{"compound": "α-cristobalite SiO2(101) with 4.9 single silanols per nm²", "system": "surface O atom (bonded to Si, and to Al of the adsorbate; 0.4 Å below the adsorbate-free surface's top heavy atom) beside the adsorbed product of the step O-AlCl2* + H2O → O-AlCl(OH)* + HCl (earlier: AlCl3 monomer binds at O-H and loses Cl as HCl), coverage 0.61 per nm²", "method": "HSE06 ΔSCF on r2SCAN+rVV10 geometries", "remark": "its lab check passed, but had no case like this; the product may have lower forms", "O 1s binding energy (referenced to the vacuum level of the adsorbate-free surface, calibrated to one measured line) [eV]": 537.05, "O 1s BE shift from the substrate signal [eV]": -0.90}